Calculated properties

cobalt tin boride (Co$_{21}$Sn$_{2}$B$_{6}$) (Fm$\bar{3}$m, no. 225), (111) facet
functional: r²SCAN
r2SCAN-calculated adsorption energy E$_{ads}$ for H$_{2}$O: -0.68 eV

copper silicide (Cu$_{13}$Si$_{2}$) (Cmcm, no. 63), (010) facet, slab: large
functional: r²SCAN
r2SCAN-calculated adsorption energy E$_{ads}$ for H$_{2}$O: -0.39 eV
r2SCAN-calculated adsorption energy E$_{ads}$ for NH$_{3}$: -0.77 eV
E$_{ads}$(H$_{2}$O) − E$_{ads}$(NH$_{3}$) (r2SCAN): 0.384 eV

Heusler Co$_{2}$FeGe(110) (Fm$\bar{3}$m, no. 225), slab: large
functional: r²SCAN
r2SCAN-calculated adsorption energy E$_{ads}$ for H$_{2}$O: -0.50 eV
r2SCAN-calculated adsorption energy E$_{ads}$ for NH$_{3}$: -0.79 eV
E$_{ads}$(H$_{2}$O) − E$_{ads}$(NH$_{3}$) (r2SCAN): 0.289 eV

calcium copper germanide (CaCu$_{2}$Ge$_{2}$) (I4/mmm, no. 139), (103) facet
functional: r²SCAN
r2SCAN-calculated adsorption energy E$_{ads}$ for H$_{2}$O: -0.68 eV
r2SCAN-calculated adsorption energy E$_{ads}$ for NH$_{3}$: -0.80 eV
E$_{ads}$(H$_{2}$O) − E$_{ads}$(NH$_{3}$) (r2SCAN): 0.115 eV